Calculated properties

PBEsol on HSE06 geometries run on monoclinic hafnium oxide, Zr–Nb defect pair (Zr_Hf–Nb_Hf), charge 0, spin 1/2, about C1 symmetry, nucleus: Zr with 7 O at 2.04 to 2.27 Å, part of the defect, 3.92 Å from the atom with the most spin finished: site spin magnetisation (Voronoi-cell integration) = 0.025 electrons